First-principles data

formula, symmetry, theory, volume [Å³/atom]
Ce2MnN2Cl2, I4/mmm, DFT (PBEsol), 16.0